[rev-vdW-DF2//r2SCAN+rVV10] otherwise H-terminated GaN(0001) under −1.5% in-plane strain, reaction NH3(g) + CH3* → NH2* + CH4(g) (exchange with a surface group; the molecule's H atom bonds to the surface group's C atom, and the rest of the molecule stays on the surface) at a surface Ga atom, fractional H surface coverage 0.75, Ga-H at a neighbouring site, slab supercell with 1.02 nm² surface area per side (remark: not checked against measurements): activation barrier (from the adsorbed state) = 1.45 eV, transition-state energy (relative to the separated reactants) = -0.29 eV, reverse barrier (from the adsorbed products) = 0.23 eV
[r2SCAN+rVV10] Si(111), with one H on each top Si atom, etch step F2(g) → F (on a further Si) + F (on the site's own Si), with the surface's Si-Si (the named bond) and Si-Si parted, and Si-H formed (the first reaction of F2 near the Si-Si back bond of (*Si)2SiF2; once the site has reacted with 1 HF), 1.15 nm² cell (remark: this method missed its lab check on barriers; another bond may react more easily; no saddle was found): activation barrier (from the start of the path) = 0.00 eV
[rev-vdW-DF2//r2SCAN+rVV10] amorphous SiO₂ surface with an OH density of 4.1 nm⁻², etch step (*O)Si(OH)3 + H2O(g) + H2O(g) → *OH + H2O(g) + Si(OH)4(g) (H2O breaking the last Si-O back bond, with a second H2O as the proton's relay; once the site has reacted with 1 H2O), initial Si site coordination: 4 O at 1.61/1.62/1.63/1.64 Å, A_cell = 1.45 nm² (remark: r2SCAN+rVV10 missed its lab check on barriers; a higher saddle may lie on the way; one patch of a glass that a learned potential made; one site of one small amorphous model; the surface is metastable, as it has a lower form): activation barrier (from the adsorbed state) = 1.76 eV, transition-state energy (relative to the separated reactants) = 0.49 eV, reverse barrier (from the adsorbed products) = 1.42 eV, overall barrier (largest rise from any state to a later one, desorption included) = 1.96 eV
[rev-vdW-DF2//r2SCAN+rVV10] germanium (100) surface in the 2×1 reconstruction with one fluorine atom at each end of every dimer, etch step (*Ge)2(*GeF)GeF + H2O(g) + H2O(g) → (*Ge)2(*GeF)Ge(OH) + HF(g) + H2O(g) (H2O replacing F, with a second H2O as the proton's relay), in-plane cell area of 1.28 nm² (remark: r2SCAN+rVV10 missed its lab check on barriers): activation barrier (from the adsorbed state) = 0.22 eV, transition-state energy (relative to the separated reactants) = -1.15 eV, reverse barrier (from the adsorbed products) = 0.07 eV, overall barrier (largest rise from any state to a later one, desorption included) = 1.52 eV
[RPBE//r2SCAN+rVV10] (112̄0) surface of α-AlF₃, ligand transfer F* + SiHCl(CH3)2 → Cl* + SiHF(CH3)2, which hands Cl to a top Al atom (originally bonded to 5 F), cell area 1.39 nm² (remark: r2SCAN+rVV10 missed its lab check on barriers; a lower path may exist): activation barrier (from the adsorbed state) = 0.84 eV, transition-state energy (relative to the separated reactants) = 0.70 eV, reverse barrier (from the adsorbed products) = 0.48 eV
[r2SCAN+rVV10] 5-fold site on the ScF₃(100) surface, ligand transfer F* + SiHCl(CH3)2 → Cl* + SiHF(CH3)2, which hands Cl to a top Sc atom (originally bonded to 5 F), cell area 1.62 nm² (remark: this method missed its lab check on barriers; a lower path may exist): activation barrier (from the adsorbed state) = 0.65 eV, transition-state energy (relative to the separated reactants) = -0.38 eV, reverse barrier (from the adsorbed products) = 0.70 eV
[ωB97M-V//r2SCAN+rVV10] (100) HfF₄ surface, ligand transfer F* + In(CH3)3 → CH3* + InF(CH3)2, which hands CH3 to a top Hf atom (originally bonded to 6 F), cell area 1.52 nm² (remark: r2SCAN+rVV10 missed its lab check on barriers): activation barrier (from the adsorbed state) = 0.04 eV, transition-state energy (relative to the separated reactants) = -1.06 eV, reverse barrier (from the adsorbed products) = 0.11 eV
[r2SCAN+rVV10] unpassivated InP(110) surface, etch step *InCl2 + Cl2(g) → *InCl2-Cl + Cl (on 1 P), where Cl is shared with In (Cl2 splitting its Cl-Cl bond; once the site has reacted with 2 Cl2), cell area 1.47 nm² (remark: not checked against measurements; a barrierless path may exist; a higher saddle may lie on the way; a lower path may exist; the reference surface relaxed to a lower form; the saddle covers only a later part of the step): activation barrier (from the start of the path) = 0.95 eV, transition-state energy (relative to the separated reactants) = -2.58 eV
[rev-vdW-DF2//r2SCAN+rVV10] bare (1̄11) surface of monoclinic HfO₂, reaction TaCl5 → TaCl4* + Cl* (dissociative adsorption), simulation cell of area 1.31 nm² (remark: r2SCAN+rVV10 missed its lab check on barriers): activation barrier (from the adsorbed state) = 0.49 eV, transition-state energy (relative to the separated reactants) = -2.56 eV, reverse barrier = 0.58 eV
[RPBE//r2SCAN+rVV10] LaF3(0001), ligand transfer F* + AlCl3 → Cl* + AlFCl2, which hands Cl to a top La atom (originally bonded to 9 F), 1.33 nm² cell (remark: r2SCAN+rVV10 missed its lab check on barriers; a higher saddle may lie on the way; a lower path may exist): activation barrier (from the adsorbed state) = 1.02 eV, transition-state energy (relative to the separated reactants) = -0.03 eV, reverse barrier (from the adsorbed products) = 1.60 eV, overall barrier (largest rise from any state to a later one, desorption included) = 1.48 eV
[ωB97M-V//r2SCAN+rVV10] GaF₃ (011̄2) facet at its site of sixfold coordination, ligand transfer F* + SiCl2(CH3)2 → Cl* + SiFCl(CH3)2, which hands Cl to a top Ga atom (originally bonded to 6 F), cell area 2.01 nm² (remark: r2SCAN+rVV10 missed its lab check on barriers; a barrierless path may exist; a lower path may exist; the barrier may be largely the molecule's release from another site; the saddle may be that of another motion): activation barrier (from the adsorbed state) = 0.85 eV, transition-state energy (relative to the separated reactants) = -0.22 eV, reverse barrier (from the adsorbed products) = 1.75 eV, overall barrier (largest rise from any state to a later one, desorption included) = 1.25 eV
[rev-vdW-DF2//r2SCAN+rVV10] InN(0001̄) with adsorbed H, reaction H(g) + H* → H2(g) (abstraction by a radical) at a surface N atom, fractional H surface coverage 0.75, slab supercell with 1.30 nm² surface area per side (remark: r2SCAN+rVV10 missed its lab check on barriers; a lower path may exist): activation barrier (from the adsorbed state) = 0.26 eV, transition-state energy (relative to the separated reactants) = 0.02 eV, reverse barrier (from the adsorbed products) = 0.17 eV, overall barrier (largest rise from any state to a later one, desorption included) = 0.26 eV